Relaxed structures from a DFT study of these cases, among others:
- a bilayer of SnSSe (S-Sn-Se from the bottom) in AbC AcB stacking; sites lettered from the bottom, anions in capitals
- a bilayer of SnSSe (S-Sn-Se from the bottom) in AbC BaC stacking; sites lettered from the bottom, anions in capitals
- a bilayer of SnSSe (S-Sn-Se from the bottom) midway between AbC AcB and AbC BaC stacking; sites lettered from the bottom, anions in capitals
- a bilayer of SnSSe (S-Sn-Se from the bottom) in AbC CbA stacking; sites lettered from the bottom, anions in capitals
- a bilayer of SnSSe (S-Sn-Se from the bottom) sliding from AbC AcB to AbC BaC stacking; sites lettered from the bottom, anions in capitals
- a bilayer of SnSSe (S-Sn-Se from the bottom) with its upper layer shifted 1/6 of the cell's long diagonal from AbC CbA stacking; sites lettered from the bottom, anions in capitals
- a bilayer of SnSSe (S-Sn-Se from the bottom) with its upper layer shifted 5/12 of the cell's long diagonal from AbC CbA stacking; sites lettered from the bottom, anions in capitals
- a bilayer of SnSSe (S-Sn-Se from the bottom) with its upper layer shifted 7/12 of the cell's long diagonal from AbC CbA stacking; sites lettered from the bottom, anions in capitals

They can include metastable forms, forms that only their symmetry keeps from distorting, and reference structures, such as a clean host or a free molecule. Many lattices were held, and may come from another functional.

A free-standing sheet (2 S, 2 Se and 2 Sn atoms), relaxed in r2SCAN+rVV10:
6
Lattice="3.2357 -1.8681 0 3.2357 1.8681 0 0 0 24" pbc="T T F"
S 0 0 7.03
Sn 2.157 0 8.477
Se 4.314 0 10.079
S 4.314 0 13.922
Sn 2.157 0 15.37
Se 0 0 16.969

A free-standing sheet (2 S, 2 Se and 2 Sn atoms), relaxed in r2SCAN+rVV10 with the layers' lateral shift held:
6
Lattice="3.2357 -1.8681 0 3.2357 1.8681 0 0 0 24" pbc="T T F"
S 0.007 0 7.184
Sn 2.161 0 8.631
Se 4.304 0 10.232
S 5.4 0 13.769
Sn 3.233 0 15.216
Se 1.073 0 16.816

A free-standing sheet (2 S, 2 Se and 2 Sn atoms), relaxed in r2SCAN+rVV10:
6
Lattice="3.2357 -1.8681 0 3.2357 1.8681 0 0 0 24" pbc="T T F"
S 0 0 7.395
Sn 2.157 0 8.843
Se 4.314 0 10.443
S 0 0 13.557
Sn 4.314 0 15.005
Se 2.157 0 16.604

A free-standing sheet (2 S, 2 Se and 2 Sn atoms), relaxed in r2SCAN+rVV10 with the layers' lateral shift held:
6
Lattice="3.2357 -1.8681 0 3.2357 1.8681 0 0 0 24" pbc="T T F"
S 6.467 0 7.36
Sn 2.155 0 8.807
Se 4.321 0 10.408
S 0.539 0 13.592
Sn 4.854 0 15.041
Se 2.696 0 16.64

A free-standing sheet (2 S, 2 Se and 2 Sn atoms), relaxed in r2SCAN+rVV10 with the layers' lateral shift held:
6
Lattice="3.2357 -1.8681 0 3.2357 1.8681 0 0 0 24" pbc="T T F"
S 6.469 0 7.34
Sn 2.156 0 8.786
Se 4.318 0 10.387
S 1.084 0 13.612
Sn 5.391 0 15.061
Se 3.232 0 16.661

A free-standing sheet (2 S, 2 Se and 2 Sn atoms), relaxed in r2SCAN+rVV10 with the layers' lateral shift held:
6
Lattice="3.2357 -1.8681 0 3.2357 1.8681 0 0 0 24" pbc="T T F"
S 0.001 0 7.374
Sn 2.158 0 8.82
Se 4.313 0 10.421
S 1.626 0 13.578
Sn 5.929 0 15.027
Se 3.769 0 16.627

A free-standing sheet (2 S, 2 Se and 2 Sn atoms), relaxed in r2SCAN+rVV10:
6
Lattice="3.2357 -1.8681 0 3.2357 1.8681 0 0 0 24" pbc="T T F"
S 0 0 7.417
Sn 2.157 0 8.864
Se 4.314 0 10.464
S 2.157 0 13.534
Sn 0 0 14.984
Se 4.314 0 16.584

A free-standing sheet (2 S, 2 Se and 2 Sn atoms), relaxed in r2SCAN+rVV10 with the layers' lateral shift held:
6
Lattice="3.2357 -1.8681 0 3.2357 1.8681 0 0 0 24" pbc="T T F"
S 6.466 0 7.186
Sn 2.154 0 8.633
Se 4.322 0 10.234
S 3.225 0 13.766
Sn 1.082 0 15.214
Se 5.4 0 16.814

A free-standing sheet (2 S, 2 Se and 2 Sn atoms), relaxed in rev-vdW-DF2:
6
Lattice="3.2545 -1.879 0 3.2545 1.879 0 0 0 24" pbc="T T F"
S 0 0 7.031
Sn 2.17 0 8.499
Se 4.339 0 10.125
S 4.339 0 13.876
Sn 2.17 0 15.345
Se 0 0 16.969

A free-standing sheet (2 S, 2 Se and 2 Sn atoms), relaxed in rev-vdW-DF2 with the layers' lateral shift held:
6
Lattice="3.2545 -1.879 0 3.2545 1.879 0 0 0 24" pbc="T T F"
S 0.01 0 7.192
Sn 2.175 0 8.659
Se 4.324 0 10.286
S 5.435 0 13.714
Sn 3.251 0 15.184
Se 1.078 0 16.808

A free-standing sheet (2 S, 2 Se and 2 Sn atoms), relaxed in rev-vdW-DF2:
6
Lattice="3.2545 -1.879 0 3.2545 1.879 0 0 0 24" pbc="T T F"
S 0 0 7.423
Sn 2.17 0 8.891
Se 4.339 0 10.517
S 0 0 13.481
Sn 4.339 0 14.955
Se 2.17 0 16.577

A free-standing sheet (2 S, 2 Se and 2 Sn atoms), relaxed in rev-vdW-DF2 with the layers' lateral shift held:
6
Lattice="3.2545 -1.879 0 3.2545 1.879 0 0 0 24" pbc="T T F"
S 6.501 0 7.389
Sn 2.166 0 8.857
Se 4.351 0 10.483
S 0.543 0 13.516
Sn 4.882 0 14.988
Se 2.711 0 16.611

A free-standing sheet (2 S, 2 Se and 2 Sn atoms), relaxed in rev-vdW-DF2 with the layers' lateral shift held:
6
Lattice="3.2545 -1.879 0 3.2545 1.879 0 0 0 24" pbc="T T F"
S 6.504 0 7.364
Sn 2.168 0 8.831
Se 4.346 0 10.458
S 1.094 0 13.541
Sn 5.422 0 15.013
Se 3.248 0 16.637

A free-standing sheet (2 S, 2 Se and 2 Sn atoms), relaxed in rev-vdW-DF2 with the layers' lateral shift held:
6
Lattice="3.2545 -1.879 0 3.2545 1.879 0 0 0 24" pbc="T T F"
S 0.001 0 7.416
Sn 2.171 0 8.882
Se 4.337 0 10.509
S 1.642 0 13.489
Sn 5.962 0 14.962
Se 3.787 0 16.586

A free-standing sheet (2 S, 2 Se and 2 Sn atoms), relaxed in rev-vdW-DF2:
6
Lattice="3.2545 -1.879 0 3.2545 1.879 0 0 0 24" pbc="T T F"
S 0 0 7.469
Sn 2.17 0 8.934
Se 4.339 0 10.562
S 2.17 0 13.436
Sn 0 0 14.91
Se 4.339 0 16.534

A free-standing sheet (2 S, 2 Se and 2 Sn atoms), relaxed in rev-vdW-DF2 with the layers' lateral shift held:
6
Lattice="3.2545 -1.879 0 3.2545 1.879 0 0 0 24" pbc="T T F"
S 6.502 0 7.198
Sn 2.165 0 8.665
Se 4.351 0 10.291
S 3.239 0 13.709
Sn 1.09 0 15.179
Se 5.435 0 16.803

A free-standing sheet (2 S, 2 Se and 2 Sn atoms), relaxed in optB86b-vdW:
6
Lattice="3.2483 -1.8754 0 3.2483 1.8754 0 0 0 24" pbc="T T F"
S 0 0 7.034
Sn 2.166 0 8.502
Se 4.331 0 10.129
S 4.331 0 13.872
Sn 2.166 0 15.341
Se 0 0 16.966

A free-standing sheet (2 S, 2 Se and 2 Sn atoms), relaxed in optB86b-vdW with the layers' lateral shift held:
6
Lattice="3.2483 -1.8754 0 3.2483 1.8754 0 0 0 24" pbc="T T F"
S 0.01 0 7.19
Sn 2.17 0 8.658
Se 4.316 0 10.285
S 5.424 0 13.716
Sn 3.245 0 15.186
Se 1.076 0 16.81

A free-standing sheet (2 S, 2 Se and 2 Sn atoms), relaxed in optB86b-vdW:
6
Lattice="3.2483 -1.8754 0 3.2483 1.8754 0 0 0 24" pbc="T T F"
S 0 0 7.416
Sn 2.166 0 8.884
Se 4.331 0 10.51
S 0 0 13.488
Sn 4.331 0 14.961
Se 2.166 0 16.584

A free-standing sheet (2 S, 2 Se and 2 Sn atoms), relaxed in optB86b-vdW with the layers' lateral shift held:
6
Lattice="3.2483 -1.8754 0 3.2483 1.8754 0 0 0 24" pbc="T T F"
S 6.489 0 7.38
Sn 2.162 0 8.849
Se 4.342 0 10.475
S 0.541 0 13.524
Sn 4.873 0 14.996
Se 2.706 0 16.62

A free-standing sheet (2 S, 2 Se and 2 Sn atoms), relaxed in optB86b-vdW with the layers' lateral shift held:
6
Lattice="3.2483 -1.8754 0 3.2483 1.8754 0 0 0 24" pbc="T T F"
S 6.492 0 7.359
Sn 2.164 0 8.827
Se 4.337 0 10.454
S 1.091 0 13.545
Sn 5.412 0 15.018
Se 3.242 0 16.642

A free-standing sheet (2 S, 2 Se and 2 Sn atoms), relaxed in optB86b-vdW with the layers' lateral shift held:
6
Lattice="3.2483 -1.8754 0 3.2483 1.8754 0 0 0 24" pbc="T T F"
S 0.001 0 7.407
Sn 2.167 0 8.874
Se 4.329 0 10.501
S 1.638 0 13.497
Sn 5.951 0 14.97
Se 3.78 0 16.595

A free-standing sheet (2 S, 2 Se and 2 Sn atoms), relaxed in optB86b-vdW:
6
Lattice="3.2483 -1.8754 0 3.2483 1.8754 0 0 0 24" pbc="T T F"
S 0 0 7.457
Sn 2.166 0 8.924
Se 4.331 0 10.551
S 2.166 0 13.447
Sn 0 0 14.92
Se 4.331 0 16.545

A free-standing sheet (2 S, 2 Se and 2 Sn atoms), relaxed in optB86b-vdW with the layers' lateral shift held:
6
Lattice="3.2483 -1.8754 0 3.2483 1.8754 0 0 0 24" pbc="T T F"
S 6.489 0 7.196
Sn 2.161 0 8.663
Se 4.343 0 10.29
S 3.233 0 13.71
Sn 1.087 0 15.18
Se 5.425 0 16.805

A free-standing sheet (2 S, 2 Se and 2 Sn atoms), relaxed in LDA:
6
Lattice="3.2009 -1.848 0 3.2009 1.848 0 0 0 24" pbc="T T F"
S 0 0 7.096
Sn 2.134 0 8.547
Se 4.268 0 10.152
S 4.268 0 13.849
Sn 2.134 0 15.301
Se 0 0 16.904

A free-standing sheet (2 S, 2 Se and 2 Sn atoms), relaxed in LDA with the layers' lateral shift held:
6
Lattice="3.2009 -1.848 0 3.2009 1.848 0 0 0 24" pbc="T T F"
S 0.008 0 7.27
Sn 2.138 0 8.721
Se 4.255 0 10.327
S 5.343 0 13.673
Sn 3.198 0 15.127
Se 1.062 0 16.73

A free-standing sheet (2 S, 2 Se and 2 Sn atoms), relaxed in LDA:
6
Lattice="3.2009 -1.848 0 3.2009 1.848 0 0 0 24" pbc="T T F"
S 0 0 7.537
Sn 2.134 0 8.988
Se 4.268 0 10.595
S 0 0 13.402
Sn 4.268 0 14.863
Se 2.134 0 16.463

A free-standing sheet (2 S, 2 Se and 2 Sn atoms), relaxed in LDA with the layers' lateral shift held:
6
Lattice="3.2009 -1.848 0 3.2009 1.848 0 0 0 24" pbc="T T F"
S 6.393 0 7.499
Sn 2.13 0 8.95
Se 4.28 0 10.558
S 0.535 0 13.441
Sn 4.802 0 14.9
Se 2.666 0 16.501

A free-standing sheet (2 S, 2 Se and 2 Sn atoms), relaxed in LDA with the layers' lateral shift held:
6
Lattice="3.2009 -1.848 0 3.2009 1.848 0 0 0 24" pbc="T T F"
S 6.396 0 7.476
Sn 2.132 0 8.926
Se 4.275 0 10.535
S 1.078 0 13.464
Sn 5.332 0 14.922
Se 3.193 0 16.525

A free-standing sheet (2 S, 2 Se and 2 Sn atoms), relaxed in LDA with the layers' lateral shift held:
6
Lattice="3.2009 -1.848 0 3.2009 1.848 0 0 0 24" pbc="T T F"
S 0 0 7.536
Sn 2.135 0 8.985
Se 4.266 0 10.594
S 1.618 0 13.403
Sn 5.863 0 14.863
Se 3.722 0 16.467

A free-standing sheet (2 S, 2 Se and 2 Sn atoms), relaxed in LDA:
6
Lattice="3.2009 -1.848 0 3.2009 1.848 0 0 0 24" pbc="T T F"
S 0 0 7.592
Sn 2.134 0 9.04
Se 4.268 0 10.651
S 2.134 0 13.347
Sn 0 0 14.807
Se 4.268 0 16.411

A free-standing sheet (2 S, 2 Se and 2 Sn atoms), relaxed in LDA with the layers' lateral shift held:
6
Lattice="3.2009 -1.848 0 3.2009 1.848 0 0 0 24" pbc="T T F"
S 6.396 0 7.277
Sn 2.13 0 8.727
Se 4.277 0 10.333
S 3.188 0 13.667
Sn 1.071 0 15.121
Se 5.344 0 16.724

A free-standing sheet (2 S, 2 Se and 2 Sn atoms), relaxed in r2SCAN+rVV10 with the layers' lateral shift held:
6
Lattice="3.2357 -1.8681 0 3.2357 1.8681 0 0 0 24" pbc="T T F"
S 3.234 1.862 7.267
Sn 2.156 -0.004 8.714
Se 4.317 0.01 10.316
S 1.082 0.457 13.684
Sn 5.392 0.471 15.133
Se 3.233 0.473 16.733
